{"compound": "cubic perovskite O3PbZr", "method": "SCAN", "remark": "doubtful: it includes the strain energy of another functional's geometry", "energy difference ΔE with respect to the I4/m phase [meV atom⁻¹]": -4.59}
{"compound": "cubic O3PbTi", "system": "started as Pm-3m", "method": "LDA", "energy difference ΔE with respect to the I4/m phase [meV atom⁻¹]": 6.70}
{"compound": "S2Sn", "space_group": "Imma", "method": "MACE-MPA-0 (machine-learned potential)", "remark": "doubtful: it includes the strain energy of another functional's geometry", "energy difference ΔE with respect to the I4/m phase [meV atom⁻¹]": 111.9}
{"compound": "O3-NiO2", "system": "started as R-3m", "method": "LDA", "energy difference ΔE with respect to the I4/m phase [meV atom⁻¹]": -11.84}
{"compound": "Sr2ZrTiO6", "space_group": "Fm-3m", "method": "CHGNet 0.3.0 (machine-learned potential)", "energy difference ΔE with respect to the I4/m phase [meV atom⁻¹]": 12.15}
{"compound": "MgMoO6Pb2", "space_group": "C2/m", "method": "PBE", "energy difference ΔE with respect to the I4/m phase [meV atom⁻¹]": -2.94}
{"compound": "Br3Li6N", "space_group": "Fm-3m", "method": "LDA", "energy difference ΔE with respect to the I4/m phase [meV atom⁻¹]": 32.99}